Calculated properties

According to DFT (PBEsol), NaTlFe₂S₄ (Cm) (remark: not the ground state; doubtful: the cell and its end members may not have kept one structure) has a mixing energy relative to TlFeS₂ and NaFeS₂ in the C2/m structure of 24.00 meV per atom.